## hydrogen-transfer step NH$_3$* + Me-amd* → NH$_2$* + HMe-amd* over Ru(10$\bar{1}$5), HMe-amd: N,N'-dimethylacetamidine, Me-amd: N,N'-dimethylacetamidinate
harmonic transition-state theory on r2SCAN+rVV10//rev-vdW-DF2 results
remark: the same calculation in rev-vdW-DF2 missed its lab check on barriers
log10 of the forward rate constant in site⁻¹ s⁻¹ at 200 °C and unit coverages: 2.9
log10 of the forward rate constant in site⁻¹ s⁻¹ at 300 °C and unit coverages: 4.4
log10 of the forward rate constant in site⁻¹ s⁻¹ at 400 °C and unit coverages: 5.4
log₁₀(k_−1/s⁻¹), reverse step, per site with θ = 1 for each reacting adsorbate, T = 300 °C: 5.4

## CHCHC(O)CHCHC(ads) → CCHCHC(O)CHC(ads) + H(ads) on the Mo(110) surface
harmonic transition-state theory on RPBE//rev-vdW-DF2 results
log10 of the rate constant of the forward reaction in s⁻¹ at 200 °C: 6.2
log10 of the rate constant of the forward reaction in s⁻¹ at 300 °C: 7.4
log10 of the rate constant of the forward reaction in s⁻¹ at 400 °C: 8.3
log₁₀(k_−1/s⁻¹), reverse step, per site with θ = 1 for each reacting adsorbate, T = 300 °C: 5.0